{"compound": "monoclinic Ti3Rh2Pt2", "space_group": "C2/m", "system": "(001)-oriented surface, 18.8 Å film", "method": "BLYP", "DOS near EF (about ±0.2 eV) [states/eV per atom]": 0.877}
{"compound": "Pb4CdTe5", "space_group": "C2/m", "method": "PBEsol", "remark": "doubtful: it relaxed to a cell whose proportions differ from the given one's by over 8%", "hole eff. mass (directional harmonic avg.) [m0]": 0.179, "G_VRH [GPa]": 19.73, "VRH Young's modulus [GPa]": 51.90, "c11 [GPa]": 71.32, "c12 [GPa]": 32.54}
{"compound": "tetragonal K3OBr", "space_group": "P4/mbm", "system": "(100)-oriented surface, 14.5 Å film", "method": "r2SCAN", "computed direct gap Eg,dir [eV]": 0.908}
{"compound": "triclinic Ta3W2Mo2", "space_group": "P-1", "system": "(100)-oriented surface, 8.1 Å film", "method": "vdW-DF-cx", "DOS near EF (about ±0.2 eV) [states/eV per atom]": 0.814}
{"compound": "tetragonal Sr3Al2O6", "space_group": "I4/mmm", "system": "(101)-oriented surface, 11.0 Å film", "method": "sX-LDA", "conduction band minimum below the vacuum level [eV]": 2.11}
{"compound": "trigonal K2AlF6", "space_group": "P-3m1", "method": "HSE06", "remark": "doubtful: a missing or small moment may come from starting with too little spin, or none", "computed band-gap energy [eV]": 0.00}
{"compound": "tetragonal Na3TaS4", "space_group": "I-42m", "method": "HSE06", "computed largest energy gap near the Fermi level [eV]": 3.765, "computed gap between the highest occupied and lowest unoccupied levels [eV]": 3.765}
{"compound": "rhombohedral LaHCl2", "space_group": "R3m", "method": "r²SCAN+D3(BJ)-ATM+SOC", "cell volume per atom [Å3/atom]": 22.9}